1. an NbOI2-type monolayer of NbOCl2, at -2% strain along the halogen-bridged axis with the other axis held, relaxed from a polar start: r²SCAN (remark: the same calculation in r2SCAN+rVV10 missed its lab check) polar displacement of the metals along the metal-oxygen chain axis 0.134 Å
2. the gas-phase dissociative electron attachment e⁻ + SiHF2Br → SiF2Br + H⁻: ωB97M-V//ωB97X-D3(BJ) (remark: not checked against measurements) thermodynamic energy threshold E_thr at 0 K 3.32 eV
3. vapor-phase conversion of SiH2I2 and Al(CH3)3 into SiH2ICH3 and Al(CH3)2I by exchange of ligands: PW6B95-D3(BJ)//ωB97X-D3(BJ) (remark: not checked against measurements) ΔH‡(298 K) relative to separated reactants on the singlet surface 54.9 kJ/mol
4. α-quartz silicon dioxide, Cd on the Si site, net magnetization 4 μB (q = +2), 3 μB (q = +1), metastable geometry for q = +1: DD-r2SCAN (remark: the same atoms are lower as another defect; the spin is unsure) configuration coordinate displacement ΔQ for the +2/+1 transition 4.39 amu^½ Å, largest single-atom relaxation between charge states +2 and +1 0.33 angstrom
5. 2H-aluminium nitride, Y-vacancy pair (Y_Al–Vac_Al), net magnetization 1 μB (q = -2), 0 μB (q = -3), metastable geometry for q = -3: DD-r2SCAN (remark: such barriers missed their lab check, and real ones can be far lower) Marcus barrier for electron capture in charge state -2 0.92 eV, Marcus barrier for hole capture in charge state -3 1.19 eV
6. H/Si(100)-(2×1) at one H per dimer atom, reaction Si-H* + SiH3(NSi2H6) → Si-SiH3* + disilazane, 10 Pa gas pressure, 1.18 nm² cell: transition-state theory on ωB97M-V//r2SCAN+rVV10 (remark: r2SCAN+rVV10 missed its lab check on sticking probabilities) log10 of the net turnover frequency in s⁻¹ at 150 °C, neglecting competing reactions -17.3, log10 of the net turnover frequency in s⁻¹ at 250 °C, neglecting competing reactions -14.2, log10 of the net turnover frequency in s⁻¹ at 350 °C, neglecting competing reactions -12.0, log10 of the net turnover frequency in s⁻¹ at 450 °C, neglecting competing reactions -10.5
7. amorphous TiO2 with 4.1×10¹⁴ OH/cm², reaction O-H* + MoO2Cl2 → O-MoO2Cl* + HCl, 10 Pa gas pressure, 1.46 nm² cell: transition-state theory on r2SCAN+rVV10 (remark: this method missed its lab check on sticking probabilities; a higher saddle may lie on the way; one patch of a glass that a learned potential made) log10 of the net turnover frequency in s⁻¹ at 150 °C, neglecting competing reactions 4.3, log10 of the net turnover frequency in s⁻¹ at 250 °C, neglecting competing reactions 4.2, log10 of the net turnover frequency in s⁻¹ at 350 °C, neglecting competing reactions 4.2, log10 of the net turnover frequency in s⁻¹ at 450 °C, neglecting competing reactions 4.1
8. amorphous In-Ga-Zn-O (In:Ga:Zn = 1:3:2), Zn atom (bonded to 4 O; 3.67 Å from the defect) at an O vacancy holding one H (charge -1; as H on metal; the missing O was bonded to 1 In and 2 Ga; nearest metals Ga at 1.5 Å, Ga at 1.7 Å, In at 2.7 Å, Zn at 3.1 Å and In at 3.5 Å): HSE06 on r2SCAN geometries (remark: such values missed their lab check; a learned potential made the glass; metals trap two of the electrons, and in HSE06 such forms are almost never as stable as charge +1) nuclear quadrupole coupling constant C_Q of ⁶⁷Zn -31.1 MHz
9. substitutional N on the O site in amorphous Ga-Zn-O (Ga:Zn = 1:2), in place of an O atom that was bonded to four Zn atoms at 1.90, 1.92, 1.95 and 2.04 Å: HSE06 (remark: a learned potential made the glass; not checked against measurements, and a related check on crystals missed; a single hole may be bound too weakly; one site in one model) donor level (+/0) below Ec 1.55 eV, acceptor level (0/-) below Ec 1.18 eV, donor level (+/0) above Ev 1.36 eV, acceptor level (0/-) above Ev 1.73 eV
10. O2-for-S substitution in a free-standing octahedral (1T) SnS2 monolayer: rev-vdW-DF2 preferred charge state when the Fermi level lies at the middle of the band gap 0.00 e
11. InAs:Te (F-43m, N_Te = 6.6×10²⁰ cm⁻³, 3.7% of As sites), non-SOC calculation, ordered array of charge-neutral dopants, undoped r2SCAN+rVV10 cell parameters: HSE06 on r2SCAN geometries (remark: not checked against measurements) Fermi level relative to the conduction band minimum in the rigid-band model of the undoped host with the same number of electrons 1.391 eV, D(EF) for rigid bands of the pure host at matched electron density 3.3e+21 per eV per cm³
12. an O vacancy in amorphous InGaZnO4 of low density (4.75 g/cm³), 168-atom sample no. 4: HSE06 (remark: a learned potential made the glass; not checked against measurements; the RPA puts such levels lower in energy; corrected for the glass's own relaxation) EC − ε(+2/0) with each charge state at its lowest-energy site 0.14 eV
13. gas-phase ligand exchange Ni(CH2CHCH2)Cp + AlCl3 → NiCpCl + Al(CH2CHCH2)Cl2: r2SCAN-D4//ωB97X-D3(BJ) (remark: not checked against measurements) enthalpy of reaction at 298 K 98.8 kJ/mol
14. 5-layer stack of BN in Ab Ca Bc Cb Bc stacking, stacking listed bottom to top, anions in uppercase: rev-vdW-DF2 with spin-orbit coupling (remark: not checked against measurements) E_CBM at M w.r.t. the vacuum above the top surface -1.874 eV, proportion of the conduction-band-edge state localised in layer 1 from the bottom 31 %, proportion of the conduction-band-edge state localised in layer 2 from the bottom 34 %, proportion of the conduction-band-edge state localised in layer 3 from the bottom 23 %, proportion of the conduction-band-edge state localised in layer 4 from the bottom 10 %, proportion of the conduction-band-edge state localised in layer 5 from the bottom 2 %
15. the aqueous cleavage of the Si-C bond of SiF-CH2 at a corner of the cage Si4(CH2)6, whose other corners bear H (a cluster model of SiC) by water, 3 further explicit waters, in pure water, associative path: B3LYP-D4/C-PCM (remark: this method missed its lab check) free energy difference at 25 °C between the two points that fix the ωB97M-V barrier (upper minus lower) 207.4 kJ/mol
16. gaseous NbH3⁻, quartet, anion of: niobium trihydride: ωB97M-V//ωB97X-D3(BJ) (remark: the doublet is spin-contaminated, so the true gap may differ much) doublet-state electronic energy with respect to the quartet state 0.54 eV
17. O2 substituting for Se in freestanding monolayer 2H-MoSe2: rev-vdW-DF2 (remark: not checked against measurements) uncharged-defect formation energy (μ from O2 gas and solid Se) -1.69 eV
18. CHCHCHCHCH(ads) on Ru(0001): optB88-vdW//rev-vdW-DF2 (remark: the same calculation in rev-vdW-DF2 missed its lab check) formation energy referenced to gas-phase CH4 and H2 3.71 eV
19. bare Co(0001), Cl atom (in Cl4Mo; bonded to Mo, and to 2 Co of the surface) of reacted MoCl5 (split into Cl4Mo (on Co) and Cl (on Co)), coverage 1.19 per nm²: RPBE ΔSCF on r2SCAN+rVV10 geometries (remark: its lab check passed, but had no case like this; other products may be lower) EB(Cl 2p3/2) (EF = 0, calibrated to one experimental line) 198.72 eV
20. 3C-SiC (space group F-43m), La on C's site: r2SCAN with HSE06 band edges (remark: less sure for a partly filled d or f shell; a charge may not be stable; an unsure finite-size correction; this method missed its lab check) transition level (5+/4+) above Ev 0.06 eV, transition level (5+/4+) below Ec 2.17 eV
21. gas-phase reaction In(NH2)(NMe2)2 → In(NMe2)2 + NH2: PBE0-D3(BJ) (remark: not checked against measurements) reaction enthalpy for bond cleavage at 298 K 273.3 kJ/mol, reaction entropy at 298 K and 1 bar 138 J/(mol K)
22. substitutional Ag on the Te site in freestanding 2H-MoTe2 monolayer: rev-vdW-DF2 preferred charge state when the Fermi level lies at the middle of the band gap 0.00 e
23. wurtzite-type AlN with magnesium substituted on 8.33% and zirconium on 8.33% of the cation sites, zero external stress, random alloy modelled by one Al40Mg4Zr4N48 SQS: HSE06 on r2SCAN+rVV10 geometries (remark: this method missed its lab check) calculated band gap (counting any defect levels) 3.7 eV
24. pseudomorphic Cu on Fe(100): rev-vdW-DF2 (remark: the same calculation in r2SCAN+rVV10 missed its lab check on wetting; the program warned about an electronic state) energy per atom to bury the first monolayer beneath the top substrate layer 0.83 eV
25. tetragonal barium titanium oxide, In on the Ba site: DD-RSH-CAM (remark: the perfect host is probably unstable at 0 K; this method missed its lab check) upper limit of the stable charge-state range 1 e, lowest thermodynamically stable charge state -1 e
26. Ir (space group Fm-3m), in shear on (110) along [1-10], other stresses relaxed: r²SCAN (remark: not checked against measurements; in r2SCAN an instability sets in before the peak) engineering shear strain γ at the ideal shear strength 28 %
27. zinc-blende Ge0.5Si0.5, Al on the Ge site: r²SCAN Bader charge of the Al atom in charge state -1 2.00 e
28. alpha-Al2O3 (space group R-3c), Be on Al's site, charge +3, Be relaxed off the site: HSE06 interatomic distance between Be and the closest of the oxygen atoms neighboring it or its unrelaxed position 1.56 angstrom, Be–O stretching force constant for the nearest O among the neighbors of Be and of its initial site 10.6 eV/Å², Be–O distance for the 2nd nearest O atom among the neighbors of Be and of its initial site 1.58 angstrom, Be–O bond-stretching force constant k (2nd closest O among the neighbours of Be and of its original site) 9.2 eV/Å², interatomic distance from Be to its 3rd nearest O among the neighbours of Be and of its original site 1.65 angstrom, Be–O stretching force constant for the 3rd nearest O among the neighbors of Be and of its initial site 4.9 eV/Å²
29. C54 TiSi2 with Sn substituted on Ti sites at the (011) twin boundary, 1.13 nm² of boundary area per solute atom, cell axes in order of increasing length a, b, c: PBEsol (remark: not checked against measurements; the fracture surfaces are metastable) Rice-Wang change in cleavage work per impurity atom (negative when embrittling), impurity at its minimum-energy site on either cleaved surface -3.08 eV
30. freestanding HfO2 membrane with (010) faces and 6 cation layers, derived from the centrosymmetric Pbcn polymorph, bare slab, Miller indices for a 4.9 × 5.7 × 5.2 Å cell: LDA on r2SCAN+rVV10 geometries (remark: not checked against measurements) specific surface energy (mean of both faces) 1.6 J/m², energy with respect to the bulk monoclinic (P21/c) phase 615.6 meV per cation, ΔE_bulk of the parent phase relative to the m-phase (P21/c) 184.9 meV per cation, vacuum-level difference ΔE_vac between the two sides (absolute value) 0.00 eV
31. surface reaction Ti(N(CH3)2)2Cl2(ads) + AlCl2(ads) → Ti(N(CH3)2)2Cl(ads) + AlCl3(ads) on aluminum-terminated Al3Ti(110): r2SCAN+rVV10//rev-vdW-DF2 (remark: this method puts whole depositions too far uphill) reaction energy relative to isolated adsorbed species, without coadsorbate interactions -0.08 eV
32. NH2/NH-terminated amorphous Si3N4 (4.3 NH2/nm², 4.3 NH/nm²), inhibitor layer of pyrrole (bound by pyrrole → C4H4N* + H*, opening a bond of the surface), A = 1.16 nm² per cell: rev-vdW-DF2//r2SCAN+rVV10 (remark: r2SCAN+rVV10 missed its lab check on layers' densities and losses; one patch of a glass that a learned potential made; sensitive to the site; the slab has a lower form; this layer may not form) reaction energy per added molecule from 0 to 0.9 per nm² -1.89 eV